DFT results

When the reaction Si-H* + Si2Cl6 → Si-Si(SiCl3)Cl2* + HCl (ligand exchange on a hydrogen-ended surface; SiCl3 = trichlorosilyl) on Si(111), with one H on each top Si atom (1.15 nm² cell) is calculated with transition-state theory on HSE06-D3(BJ)//r2SCAN+rVV10 with a ωB97M-V cluster correction (remark: not checked against measurements), the log10(k/s⁻¹) from the adsorbed state at 300 °C is -10.4 and the log10(k/s⁻¹) from the adsorbed state at 400 °C is -7.0.